Hg<sub>8</sub>S<sub>5</sub>Se<sub>3</sub> in P3m1, substitutional arsenic on the sulfur site (AsS) (site 2 of 5), 20% As-doped by DFT-PBEsol → calculated electronic gap between occupied and empty levels 0.000 eV
VNb<sub>3</sub>C<sub>2</sub> in P3m1, substitutional nitrogen on the carbon site (N<sub>C</sub>) (next to 6 Nb), 12.5% N-doped by DFT-PBE → calculated electronic gap between occupied and empty levels 0.000 eV
Ga<sub>3</sub>InAl<sub>2</sub>N<sub>3</sub>P<sub>3</sub> in P31m, neutral gallium on the aluminum site (GaAl), 36 atoms per supercell by DFT (LDA) → calculated electronic gap between occupied and empty levels 0.000 eV
Pb<sub>4</sub>S<sub>2</sub>SeTe in R3m, neutral sulfur-site vacancy (VS) (site 2 of 2), biaxially strained by -2% in the (0001) plane, cell of 32 atoms by PW91 → calculated electronic gap between occupied and empty levels 0.000 eV
Ge2Si3 in C2/m, Ga substituting for Si (next to 4 Ge), 1 in 18 by MS2 → calculated electronic gap between occupied and empty levels 0.000 eV
GaAl<sub>3</sub>In<sub>4</sub>Se<sub>12</sub> in R3, neutral gallium on the indium site (GaIn) (site 2 of 4), 40 atoms per supercell by DFT (LDA) → calculated electronic gap between occupied and empty levels 0.000 eV
AlGaInSb<sub>3</sub> in P3m1, neutral indium-site vacancy (VIn), 24 atoms per supercell by DFT-PBE → calculated electronic gap between occupied and empty levels 0.000 eV
TeSe5 in P1, Br substituting for Se (site 5 of 5), 4% Br by WC → calculated electronic gap between occupied and empty levels 0.000 eV
WMoS4, V substituting for W in a sheet, 1 in 6 by hybrid DFT (HSE06) → calculated electronic gap between occupied and empty levels 0.373 eV, maximum atom-resolved spin moment 0.521 μ_B
BiSb<sub>3</sub>Se<sub>2</sub>Te<sub>4</sub> in Cm, neutral bismuth on the antimony site (BiSb) (site 2 of 3), 30 atoms per supercell by PBE+D3 → calculated electronic gap between occupied and empty levels 0.125 eV
SiGe in I-4m2, neutral germanium-site vacancy (VGe) (next to 2 Ge and 2 Si), 30 atoms per supercell by SCAN → calculated electronic gap between occupied and empty levels 0.000 eV
SnTiS<sub>3</sub>Se in P3m1, substitutional indium on the titanium site (InTi) (next to 3 S and 3 Se), substituted fraction x = 1/6 by rVV10 → calculated electronic gap between occupied and empty levels 0.000 eV
InAlAsBi in Pm by DFT-PBE → calculated electronic gap between occupied and empty levels 0.000 eV
Fe<sub>4</sub>Si<sub>3</sub>Ge in R3, neutral silicon on the iron site (SiFe) (next to 6 Fe, 1 Ge and 6 Si), 32 atoms per supercell by DFT (LDA) → calculated electronic gap between occupied and empty levels 0.000 eV
BiTl<sub>2</sub>SbTe<sub>4</sub> in P-1 by PBE+rVV10L → calculated electronic gap between occupied and empty levels 0.112 eV
silicon-XII, substitutional arsenic atom (AsSi) (site 2 of 2), 6.25% As-doped by GFN1-xTB (tight binding) → calculated electronic gap between occupied and empty levels 0.000 eV